First-principles data

A W dopant on a La site (WLa) in cubic lanthanum oxide [Ia-3] (Wyckoff position 24d, coordinated by 6 O at an average distance of 2.45 Å) was studied in DD-RSH-CAM, where its minimum W–O interatomic distance in charge state +3 equals 1.87 angstrom, its displacement of W from the lattice site in charge state +3 equals 0.06 angstrom, its minimum W–O interatomic distance in charge state +2 equals 1.88 angstrom, its displacement of W from the lattice site in charge state +2 equals 0.01 angstrom, its minimum W–O interatomic distance in charge state +1 equals 1.82 angstrom and its displacement of W from the lattice site in charge state +1 equals 0.83 angstrom. A W interstitial (W(i)) in magnesium aluminate spinel was studied in HSE06 (remark: the guest may have taken a host atom's site), where its minimum W–O interatomic distance in charge state +6 equals 1.83 angstrom and its minimum W–O interatomic distance in charge state +5 equals 1.84 angstrom. Within DD-RSH-CAM, a W dopant on a Zr site (WZr) in baddeleyite (zirconia) (remark: this charge state isn't settled) is found to have a minimum W–O interatomic distance in charge state -3 of 2.04 angstrom, a displacement of W from the lattice site in charge state -3 of 0.65 angstrom, a minimum W–O interatomic distance in charge state -4 of 2.06 angstrom and a displacement of W from the lattice site in charge state -4 of 0.69 angstrom.